DFT results

Calculations on the reaction [C4H7O]* + MoOCl4 → Cl* + [C4H7O]MoOCl3* at a full inhibitor layer of butanal (bound by butanal → C4H7O* + ½ H2; 4.0 per nm²) on bare W(110) (1.48 nm² cell) with r2SCAN+rVV10 yield a Mo–O distance between the reacting atoms in the transition state of 3.24 Å, a Mo–Cl distance between the reacting atoms in the transition state of 2.40 Å and a Cl–W distance between the reacting atoms in the transition state of 3.38 Å.